Simulation summary

Task: estimate the r²SCAN+rVV10 result for the reaction B(CH3)3(g) → B(CH3)2* + CH3* (dissociative adsorption; B(CH3)2 goes to the C atom and CH3 to the Si atom) at an atom of a step's edge and a top atom bonded to it (bare Si and bare C) on otherwise H-covered 4H-SiC(000-1) with bilayer steps (2.62 nm² cell).
Answer: zero-point correction to the adsorption energy before reaction 0.02 eV and zero-point correction to the reaction energy (from the separated reactants to the product) 0.04 eV

Q: What does PBEsol give for wurtzite Al0.67Sc0.33N in which Be replaces 18.8% of the cations and 6.25% of the N sites are left vacant for charge compensation (stress-free, Al23Sc16Be9N45 SQS supercell, one configuration, monodomain) (remark: the same calculation in r2SCAN+rVV10 missed its lab check)?
A: The piezoelectric constant d33 is 41.6 pm/V, the piezoelectric constant d31 is -14.5 pm/V, the piezoelectric constant d15 is -0.8 pm/V and the piezoelectric constant d33,f of a clamped film (along c) is 19.51 pm/V.

Q: What does r2SCAN give for a Ga atom (bonded to 4 O; 3.67 Å from the defect) at an O vacancy holding one H (charge -1; as H on metal; the missing O was bonded to 1 Ga and 2 Zn; nearest metals Zn at 1.3 Å, Zn at 1.6 Å, Ga at 1.7 Å, In at 3.1 Å and Zn at 3.5 Å) in a-InGaZnO4 (low density, 5.24 g/cc) (remark: such values missed their lab check; a learned potential made the glass; metals trap two of the electrons, and in HSE06 such forms are almost never as stable as charge +1; the sign means little, as η is near 1)?
A: The quadrupole coupling C_Q of ⁷¹Ga is 14.0 MHz and the field-gradient asymmetry η is 0.91.

Q: What does ωB97M-V//ωB97X-D3(BJ) give for the gas-phase dissociative ionization e⁻ + Rh(C5Me5)(CO)2 → Rh(C5Me5)(CO) + CO⁺ + 2 e⁻ (remark: not checked against measurements; a ground state's spin is unsure)?
A: The thermochemical threshold energy at 0 K is 16.34 eV.

Q: What does RPBE-D3//r²SCAN+rVV10 give for (benzene)(1,3-cyclohexadiene)ruthenium adsorbed on amorphous Al2O3 with 7.2 OH per nm² (coverage 0.90 per nm², intact) (remark: not checked against measurements; one small patch, and a learned potential made the glass; the surface is metastable, as it has a lower form)?
A: The adsorption energy (negative if bound) is -0.98 eV.

Task: estimate the ωB97M-V//ωB97X-D3(BJ) result for the SrI + I⁺ + 2e⁻ channel in the electron ionization of gas-phase SrI2 (remark: not checked against measurements).
Answer: thermochemical threshold energy at 0 K 14.01 eV

Q: What does rev-vdW-DF2 give for the RuSi(110) surface in the CsCl structure, terminated by Ru and Si together, with adsorbed P atoms (surface cell area 0.97 nm²) (remark: not checked against measurements)?
A: The mean formation energy per adsorbate (1.0 per nm², against PH3(g) and H2(g)) is -0.83 eV, the mean formation energy per adsorbate (4.1 per nm², against PH3(g) and H2(g)) is -0.86 eV, the mean formation energy per adsorbate (6.2 per nm², against PH3(g) and H2(g)) is -0.84 eV, the mean formation energy per adsorbate (8.2 per nm², against PH3(g) and H2(g)) is -0.78 eV, the mean formation energy per adsorbate (10.3 per nm², against PH3(g) and H2(g)) is -0.73 eV and the mean formation energy per adsorbate (14.4 per nm², against PH3(g) and H2(g)) is -0.52 eV.

Task: estimate the r²SCAN with HSE06 band edges result for P on Al's site in Al7BN8 (Cm) (an ordered alloy, on the 4b site with 4 N neighbours at a mean 1.88 Å, with the pure elements as reservoirs) (remark: a lower state may be missing; not checked against measurements).
Answer: formation energy with Fermi level in mid gap 2.01 eV and most stable charge with Fermi level in mid gap 2 e